With HISS, we obtain for rock salt TiC [Fm-3m] (+2% uniaxial deformation along [111], cell otherwise fixed) a lowest zone-centre optic mode frequency (negative when imaginary) of 499.9 cm-1.